Simulation summary

With transition-state theory on optB88-vdW//r2SCAN+rVV10, we obtain for HfI4 adsorbed on a full inhibitor layer of aniline (bound by aniline + OH* → C6H6N* + H2O; 4.2 per nm²), less one molecule per cell, on amorphous HfO2 with 6.7 OH/nm² (A = 1.19 nm² per cell) (remark: not checked against measurements; one patch of a glass that a learned potential made; with estimated vibrations) an Arrhenius desorption activation energy of the intact molecule at 250 °C of 0.76 eV, a 150 °C rate constant for desorption as the intact molecule, as log10(k/s⁻¹) of 8.7, a 250 °C rate constant for desorption as the intact molecule, as log10(k/s⁻¹) of 10.5 and a 350 °C rate constant for desorption as the intact molecule, as log10(k/s⁻¹) of 11.6.

Calculations on the complex formed by a native O interstitial and a H interstitial in corundum (Al2O3) (charge 0, spin 1/2, about C1 symmetry, nucleus: O with 4 Al at 1.84 to 2.00 Å, 2.18 Å from the atom with the most spin) with PBEsol on HSE06 geometries (remark: this charge is never the stable one) yield an isotropic ¹⁷O HFCC of -26.5 MHz, a ¹⁷O anisotropic HFCC A_aniso (A∥ = A_iso + 2A_aniso) of -9.48 MHz, an oxygen-17 quadrupole coupling constant (QCC) of 1.71 MHz and a net unpaired spin inside the atomic Voronoi polyhedron of 0.055 electrons.